Simulation summary

[WC] OsTiP (P31m, trigonal): DOS within ~0.4 eV of E_F = 0.618 states/eV per atom
[WC] AlGaO₃(0001) slab (R3̄, rhombohedral), slab thickness = 8.9 Å: ionisation energy = 6.62 eV
[GGA-PBE] hcp Cd (P63/mmc), (0001) surface, 11.3 Å film (remark: doubtful): DOS within ~0.2 eV of E_F = 0.197 states/eV per atom
[PBE+D3(BJ)] CeTe3 (Cmcm), sheet, 1 layer: total magnetic moment per atom = 0.19 μB/atom
[GGA-PBEsol] Al₂RhRu (P4/mmm, tetragonal): second-order elastic constant C44 = 126.2 GPa, Poisson's ratio (Hill) = 0.265
[GGA-PBEsol] HfSe₂, 2D form: lattice parameter a = 3.711 angstrom, thickness excluding van der Waals radii = 3.143 angstrom
[revPBE] NbRuBa₂O₆ (P4/mmm, tetragonal): DOS within ~0.4 eV of E_F = 0.291 states/eV per atom, spin polarization around the Fermi energy = -26.80 %, highest spin moment of any atom = 0.937 μ_B
[GGA-PBEsol] ordered Ta₀.₅Nb₀.₅B(0 1 0) slab (Amm2, orthorhombic), slab thickness = 8.2 Å: mean distance to the closest neighbouring atom = 2.073 angstrom, film thickness measured between the outermost atomic centers = 6.400 angstrom, separation of the closest pair of atoms = 1.788 angstrom
[GGA-PBEsol] Sr₅Sb₃O₁₂ (P1̄, triclinic): cell volume per atom = 14.6 Å^3/atom
[GGA-PBE] NbZrBa₂O₆ (Fm3̄m, cubic), Fe(Nb) center, 1/4 substitution (remark: doubtful): substitutional energy = 3.19 eV
[DFT-LDA] Nb₂SbO₇F (Amm2, orthorhombic): formation energy from the elements = -2.62 eV/atom
[GGA-PBE] L12 ZnPt3 (Pm-3m), (111) surface, 9.1 Å film: work function Φ = 5.18 eV